{"formula": "Sr₂Au₄Ge₃Sb", "sg": "C222", "case": "substitutional Ca impurity at the Sr site, 1 in 6", "xc": "PBEsol", "density of states within about 0.4 eV of the Fermi level [states/eV per atom]": 0.369}
{"formula": "ScIrSn", "sg": "P4/nmm", "case": "Ti substituting for Sc, 1 in 8", "xc": "HSE06", "remark": "doubtful: the average over energy may be far from the value at the Fermi level itself, and can even change the other way", "density of states within about 0.4 eV of the Fermi level [states/eV per atom]": 0.256}
{"formula": "Ti6CoNi2Pd3", "sg": "Cmmm", "xc": "WC", "density of states within about 0.4 eV of the Fermi level [states/eV per atom]": 1.231}
{"formula": "SnTe₂", "sg": "C2/m", "xc": "HSE03", "density of states within about 0.4 eV of the Fermi level [states/eV per atom]": 0.530}